DFT results

* Li5NBr2 [Immm]: WC theoretical minimum direct energy gap 2.346 eV
* rhombohedral Ir$_4$Ni [R$\bar{3}$m]: HSE volume per atom 13 Å^3/atom
* orthorhombic Fe$_5$Ga [Cmmm], +0.8% biaxial strain parallel to (001): GGA-PBEsol theoretical bandgap 0.0 eV
* Ta4CuNi2 [Cmmm]: HSE theoretical bandgap 0.0 eV
* η-Ti$_3$N$_2$ [R$\bar{3}$m]: MACE-MPA-0 (machine-learned potential) volume per atom 11 Å^3/atom
* rhombohedral MgVI$_4$ [R$\bar{3}$m], +1.2% [11$\bar{2}$0] uniaxial strain: optB88-vdW+U maximum local spin moment 2.735 μB
* Hf2ZrSnSe8 [C2/m]: SOGGA (remark: doubtful: it includes the strain energy of another functional's geometry) formation energy -1.0 eV/atom
* monoclinic Ag$_2$CdGeSeTe$_3$ [Cm], -1% [100] uniaxial strain: GGA-PBEsol volume per atom 30 Å^3/atom